orthorhombic Ba2LaGeSe5 (#36); r²SCAN+rVV10; magnitude of the Ge quadrupole coupling constant: 40.2 MHz; highest pure quadrupole resonance frequency of germanium: 6.60 MHz
orthorhombic Ba2MgAgZn2 intermetallic (#72); r²SCAN; magnitude of the Mg quadrupole coupling constant: 5.73 MHz; highest pure quadrupole resonance frequency of magnesium: 1.53 MHz; silver electric field gradient (Vzz): 6.52 ×10²¹ V/m²; Ag-site field-gradient asymmetry parameter: 0.51; zinc electric field gradient (Vzz): -1.70 ×10²¹ V/m²; Zn-site field-gradient asymmetry parameter: 0.26
cubic ScMg3Pd2 intermetallic (#227); r²SCAN; magnitude of the Mg quadrupole coupling constant: 8.18 MHz; highest pure quadrupole resonance frequency of magnesium: 2.38 MHz; palladium electric field gradient (Vzz): -5.63 ×10²¹ V/m²; Pd-site field-gradient asymmetry parameter: 0.00; magnitude of the Pd quadrupole coupling constant: 89.8 MHz; highest pure quadrupole resonance frequency of palladium: 26.9 MHz
monoclinic C16H18N2S2 (#14); r²SCAN+rVV10; magnitude of the S quadrupole coupling constant: 26.6 MHz; highest pure quadrupole resonance frequency of sulfur: 13.8 MHz
Nb4SnC2Sb (P-6m2); r²SCAN; magnitude of the Sb quadrupole coupling constant: 225 MHz; highest pure quadrupole resonance frequency of antimony: 67.5 MHz
tetragonal NbVNi2 intermetallic (#123); r²SCAN; magnitude of the V quadrupole coupling constant: 0.843 MHz; highest pure quadrupole resonance frequency of vanadium: 0.181 MHz; nickel electric field gradient (Vzz): -1.62 ×10²¹ V/m²; Ni-site field-gradient asymmetry parameter: 0.53; magnitude of the Ni quadrupole coupling constant: 6.36 MHz; highest pure quadrupole resonance frequency of nickel: 3.33 MHz
monoclinic CsZnAsTe3 (#11); r²SCAN+rVV10; magnitude of the Zn quadrupole coupling constant: 2.77 MHz; highest pure quadrupole resonance frequency of zinc: 0.801 MHz; arsenic electric field gradient (Vzz): -5.98 ×10²¹ V/m²; As-site field-gradient asymmetry parameter: 0.25; magnitude of the As quadrupole coupling constant: 45.0 MHz; highest pure quadrupole resonance frequency of arsenic: 22.7 MHz
CaNiCrO(PO4)2 (Pnma); r²SCAN+U; magnitude of the Ni quadrupole coupling constant: 5.30 MHz; highest pure quadrupole resonance frequency of nickel: 2.91 MHz; chromium electric field gradient (Vzz): 4.06 ×10²¹ V/m²; Cr-site field-gradient asymmetry parameter: 0.81; magnitude of the Cr quadrupole coupling constant: 14.7 MHz; highest pure quadrupole resonance frequency of chromium: 8.13 MHz